First-principles data

| Crystal | Space group | Functional | Lowest polar phonon frequency [cm^-1] |
|---|---|---|---|
| Mn4 O9 Ta2 | P-3c1, trigonal | derived from displacements and Berry phases for the dielectric response (r2SCAN+U) | 62 |
| huebnerite MnWO4 | - | derived from displacements and Berry phases for the dielectric response (r2SCAN+U+rVV10) | 150 |
| Cu1 Ge1 O3 | P21/c, monoclinic | derived from displacements and Berry phases for the dielectric response (r2SCAN+U) | 107 |
| Cu1 Hg1 Mn2 O6 | C2/m, monoclinic | derived from displacements and Berry phases for the dielectric response (r2SCAN+U) | 71 |
| SrLaMnNbO6 | P21 | derived from displacements and Berry phases for the dielectric response (r2SCAN) | 84 |
| Cd1 Mn2 O6 Sn1 | R3, rhombohedral | derived from displacements and Berry phases for the dielectric response (r2SCAN) | 120 |
| K2V3O8 fresnoite | - | derived from displacements and Berry phases for the dielectric response (r2SCAN+U) | 42 |
| Ga2 O11 V4 | P-1, triclinic | derived from displacements and Berry phases for the dielectric response (r2SCAN+U) | 122 |
| Ba2 O9 V3 | P21, monoclinic | derived from displacements and Berry phases for the dielectric response (r2SCAN+U) | 45 |
| Co1 Mn1 O12 V4 | C2, monoclinic | derived from displacements and Berry phases for the dielectric response (r2SCAN+U) | 83 |